Within MACE-MPA-0 (machine-learned potential), a neutral oxygen vacancy (next to 3 Ge) in ordered Sn$_{0.5}$Ge$_{0.5}$O$_2$ (Pmn2$_1$) (supercell size: 24 atoms, reference: pure elements) is found to have a defect formation energy of 4.2 eV.
MgCdF4 (Cmmm) was studied in PET-MAD-S 1.6+D3(BJ) (machine-learned potential), where its volume equals 13 Å³/atom.
Within PBE, MoPt$_2$ (Immm) is found to have a density of states within about 0.2 eV of the Fermi level of 0.606 states/eV per atom and a mean Fermi velocity of 5.371 10⁵ m/s.
Within PBEsol, ordered Zr$_{0.5}$Ti$_{0.5}$N(11$\bar{2}$0) (R$\bar{3}$m) (6.2 Å thick film) is found to have a theoretical band gap of 0.0 eV.